Computed values

Formula & Space group & System & Theory & Remark & Result \\
\hline
SrO & Fm-3m & (110) cleavage, cut between atomic planes 1.82 Å apart, with Sr and O outermost on both sides & DFT (r2SCAN) & not checked against measurements & relaxed work of separation W_sep in the 1×1 surface cell (both surfaces combined) 2.65 J/m²; unrelaxed work of separation (both surfaces combined) 3.02 J/m²; maximum traction under rigid separation 16.8 GPa; critical opening δ_c at peak cohesive stress 0.68 Å; rigid W_sep per broken bond 0.89 eV \\
Rh & Fm-3m & cleavage through a sheet of Ca on Rh sites in the (111) plane, 4.0 Ca per nm² or 1 per 4 primitive cells of the plane, neutral cell, cut between atomic planes 2.19 Å apart & RPBE on rescaled r2SCAN geometries & not checked against measurements; may be of another magnetic state & ideal work of separation to form two relaxed surfaces 2.56 J/m² \\
SiC & P6₃mc & (10-14) cleavage, 4H polytype, cut between atomic planes 0.16 Å apart, with Si outermost on one side and C on the other & DFT (r2SCAN) & not checked against measurements; may depend on the slab's thickness & relaxed work of separation W_sep in the 1×1 surface cell (both surfaces combined) 6.73 J/m²; unrelaxed work of separation (both surfaces combined) 9.41 J/m²; rigid W_sep per broken bond 3.31 eV \\
Ru & P6₃/mmc & cleavage along a (0001) plane doped with Rh at Ru sites, 3.95 Rh per nm² or 1 per 4 primitive cells of the plane, neutral cell, cut between atomic planes 2.13 Å apart & DFT (r2SCAN) & not checked against measurements & ideal work of separation to form two relaxed surfaces 5.52 J/m² \\
Ir & Fm-3m & cleavage through a sheet of Rh on Ir sites in the (111) plane, 3.91 Rh per nm² or 1 per 4 primitive cells of the plane, neutral cell, cut between atomic planes 2.22 Å apart & DFT (r2SCAN) & not checked against measurements & ideal work of separation to form two relaxed surfaces 5.02 J/m² \\
LiNbO3 & R3c & cleavage on the (10-10) plane, LiNbO3-type structure, cut between atomic planes 1.13 Å apart, with O outermost on both sides & HSE06 on r2SCAN geometries & not checked against measurements; a lower magnetic state may have been missed; a lower structure may be missing; may depend on the slab's thickness & relaxed work of separation W_sep in the 1×1 surface cell (both surfaces combined) 2.06 J/m² \\
Mo & Im-3m & cleavage along a (100) plane doped with Ru at Mo sites, 2.52 Ru per nm² or 1 per 4 primitive cells of the plane, neutral cell, cut between atomic planes 1.58 Å apart & r2SCAN+rVV10 on r2SCAN geometries & not checked against measurements; r2SCAN probably overstates the clean faces' magnetism & ideal work of separation to form two relaxed surfaces 7.00 J/m² \\
BaZrO3 & Pm-3m & cleavage on the (100) plane, cubic perovskite structure, cut between atomic planes 2.10 Å apart, with Zr and O outermost on one side and Ba and O on the other & DFT (r2SCAN) & not checked against measurements; may depend on the slab's thickness & relaxed work of separation W_sep in the 1×1 surface cell (both surfaces combined) 2.33 J/m²; unrelaxed work of separation (both surfaces combined) 2.56 J/m²; rigid W_sep per broken bond 0.56 eV \\
Mg & P63/mmc & cleavage on the (11-20) plane, cut between atomic planes 1.59 Å apart & RPBE on rescaled r2SCAN geometries & not checked against measurements & relaxed work of separation W_sep in the 1×1 surface cell (both surfaces combined) 1.373 J/m²; unrelaxed work of separation (both surfaces combined) 1.393 J/m²; maximum traction under rigid separation (estimated at the r2SCAN peak-traction opening) 6.83 GPa \\
IrAl & Pm-3m & cleavage on the (111) plane, cut between atomic planes 0.86 Å apart, with Al outermost on one side and Ir on the other & RPBE on rescaled r2SCAN geometries & not checked against measurements; may be of another magnetic state & relaxed work of separation W_sep in the 1×1 surface cell (both surfaces combined) 4.18 J/m²; unrelaxed work of separation (both surfaces combined) 4.69 J/m²; maximum traction under rigid separation (estimated at the r2SCAN peak-traction opening) 29.1 GPa \\
Cu₃Sn & Pmmn & (010) cleavage, D0a structure, axes b < c < a, cut between atomic planes 2.14 Å apart, with Cu and Sn outermost on both sides & DFT (r2SCAN) & not checked against measurements & relaxed work of separation W_sep in the 1×1 surface cell (both surfaces combined) 2.09 J/m²; unrelaxed work of separation (both surfaces combined) 2.26 J/m²; maximum traction under rigid separation 17.0 GPa; critical opening δ_c at peak cohesive stress 0.53 Å; rigid W_sep per broken bond 0.31 eV \\